Computed values

1. A15 V3Sn (space group Pm-3n), Ir substituting for V, 1 in 24: HSE06 electronic density of states near the Fermi level (within about 0.4 eV) 0.660 states/eV per atom
2. MgFe2 (space group Fd-3m): r2SCAN-L electronic density of states near the Fermi level (within about 0.4 eV) 0.935 states/eV per atom, degree of spin polarisation around EF -38.19 %, largest on-site spin moment 2.420 μB
3. CsCl-type ruthenium aluminide, Li(Al) center, 1/16 substitution: LDA electronic density of states near the Fermi level (within about 0.4 eV) 0.829 states/eV per atom
4. Cr (space group Im-3m), Re substituting for Cr, 1 in 32: r²SCAN (remark: doubtful) electronic density of states near the Fermi level (within about 0.4 eV) 0.263 states/eV per atom, degree of spin polarisation around EF 13.92 %, total magnetic moment per cell 0.344 μB, largest on-site spin moment 2.562 μB
5. Mg14InSn (space group P4/mmm): LDA electronic density of states near the Fermi level (within about 0.4 eV) 0.410 states/eV per atom
6. Sr2Ti2As2OF2 (space group I4/mmm), Mn(Ti) center, doped with 25% manganese: GGA-PBEsol electronic density of states near the Fermi level (within about 0.4 eV) 0.342 states/eV per atom, degree of spin polarisation around EF -5.74 %, total magnetic moment per cell 3.028 μB, largest on-site spin moment 2.756 μB
7. ScHf2ZrN4 (space group P2/m), C substituting for N (next to 3 Hf, 1 Sc and 2 Zr), 1 in 16: r2SCAN+D3(BJ)-ATM electronic density of states near the Fermi level (within about 0.4 eV) 0.268 states/eV per atom
8. ZrNbCo4 (space group F-43m), Sc(Zr) center, 1/4 substitution: HSE06 electronic density of states near the Fermi level (within about 0.4 eV) 0.557 states/eV per atom, degree of spin polarisation around EF 33.85 %, total magnetic moment per cell 21.31 μB, largest on-site spin moment 1.885 μB
9. SnGe6Si (space group Cm), neutral Sn vacancy (next to 2 Ge and 2 Si), 32-atom cell: rMS-RPBEl electronic density of states near the Fermi level (within about 0.4 eV) 0.152 states/eV per atom
10. FeCo4 (space group P-6m2), Pd(Co) center (site 1 of 5), doped with 12.5% palladium: GGA-PBEsol electronic density of states near the Fermi level (within about 0.4 eV) 1.194 states/eV per atom, degree of spin polarisation around EF -34.45 %, total magnetic moment per cell 16.35 μB, largest on-site spin moment 2.586 μB
11. Ta6VC7 (space group R-3m), Nb substituting for Ta (site 3 of 3), 4.17% Nb: r²SCAN (remark: doubtful: the cells may differ in a second way, such as a distortion that only some of them made, so their differences needn't come from the stated change) electronic density of states near the Fermi level (within about 0.4 eV) 0.336 states/eV per atom
12. YFe4As2 (space group P4_2/mnm): SOGGA electronic density of states near the Fermi level (within about 0.4 eV) 0.968 states/eV per atom, degree of spin polarisation around EF -37.08 %, largest on-site spin moment 2.259 μB
13. Ca3Y (space group P4/nmm), neutral Y vacancy, 32-atom cell: LDA electronic density of states near the Fermi level (within about 0.4 eV) 1.326 states/eV per atom
14. Hf2Ta2C3N (space group Pmmm): mBEEF electronic density of states near the Fermi level (within about 0.4 eV) 0.219 states/eV per atom
15. La4PoTe3 (space group Pm-3m), Bi(Po) center, 1/4 substitution: optB88-vdW electronic density of states near the Fermi level (within about 0.4 eV) 0.771 states/eV per atom
16. FeCo2Ga (space group P4/mmm): mBEEF electronic density of states near the Fermi level (within about 0.4 eV) 0.495 states/eV per atom, degree of spin polarisation around EF -14.12 %, largest on-site spin moment 2.889 μB